Simulation summary

Calculations on N_O point defect close to the interface of amorphous HfO2 on amorphous In3GaZn2O8 (2.6 Å into the a-In3GaZn2O8 from interface 1) with DFT-r2SCAN (remark: one site in one model; a metastable level in HSE06; the glass itself may hold the carrier; includes a wider rearrangement of the stack; the same calculation in HSE06 missed its lab check) yield a transition level above valence band of amorphous In3GaZn2O8 (+2/+1) of 0.73 eV and a transition level above valence band of amorphous In3GaZn2O8 (+1/0) of 0.56 eV.